Calculated properties

rev-vdW-DF2 predicts that BH2 adsorbed on Mo(110) precovered with 8.0 O per nm² (1.12 nm² cell) has a shortest B–Mo bond length between adsorbate and surface of 2.17 Å, a shortest H–Mo bond length between adsorbate and surface of 2.15 Å and an intramolecular B–H bond length of the adsorbed species of 1.22 Å.